Computed values

Q: What does HSE06+MBD (on r2SCAN+rVV10's structures) give for monoclinic C4 O2 S4 in P2_1/c, No. 14 (scheme: MBD, parts: molecules)?
A: The crystal lattice energy calculated with HSE06 and the MBD van der Waals correction is 73.9 kJ/mol.